Simulation summary

## TiIr2RhAl4 (R-3m), (11-20) surface, 6.4 Å film
PET-OMat-S (machine-learned potential) results
remark: not the ground state
surface energy σ: 1.49 J/m^2

## Hf-Ti-Pt compound Hf$_{2}$TiPt$_{9}$ (P4/mmm, #123), neutral Ti antisite on the Hf site (Ti$_\text{Hf}$), 24-atom cell, from the pure elements
HSE06 hybrid DFT results
remark: doubtful: it includes the strain energy of another functional's geometry
formation energy: 1.14 eV